Simulation summary

Compound	Space group	System	Functional	Remark	E_f [eV]
rhombohedral Zn5Cd2S5Se2	R3m	neutral Zn vacancy (site 1 of 5), 42-atom cell, from the pure elements	r2SCAN meta-GGA	-	4.47
tetragonal Al2Au2Y	I4/mmm	neutral Al vacancy, 25-atom cell, from the pure elements	DFT (PBEsol)	-	1.76
orthorhombic PdGeS	Pca21	neutral S on the Pd site, 24-atom cell, from the pure elements	r2SCAN meta-GGA	-	1.30
orthorhombic Al4CoTi	Amm2	neutral C at an interstitial site, 36-atom cell, from the pure elements	HSE06 hybrid DFT	doubtful: it includes the strain energy of another functional's geometry	1.19
In5GaP5As	Pmm2	neutral P vacancy (site 1 of 5), 24-atom cell, from the pure elements	rMS-RPBEl	doubtful: it includes the strain energy of another functional's geometry	2.20
hexagonal Zr3N2S	P63/mmc	neutral N self-interstitial, 48-atom cell, from the pure elements	DFT (PBEsol)	-	2.12
tetragonal Zn2AgZr3	P4/mmm	neutral Zn vacancy, 24-atom cell, from the pure elements	DFT (PBEsol)	-	1.79
cubic CoAgRb2Cl6	Fm-3m	neutral Ag on the Rb site, 40-atom cell, from the pure elements	DFT (PBEsol)	-	4.06
rhombohedral Al2CuNiPt2	R3m	neutral Cu vacancy, 24-atom cell, from the pure elements	PET-OMat-S (machine-learned potential)	-	0.92
Ge5Si7	Pm	neutral Si vacancy (site 3 of 7), 24-atom cell, Si-rich	HSE06 hybrid DFT	doubtful: it includes the strain energy of another functional's geometry	3.20
monoclinic Au2AgCsSe2	C2/m	neutral Cs vacancy, 36-atom cell, from the pure elements	DFT (PBEsol)	-	3.14
NaLi2InF6	R3	neutral Li-on-Na antisite, 40-atom cell, from the pure elements	vdW-DF2	doubtful: it includes the strain energy of another functional's geometry	-0.38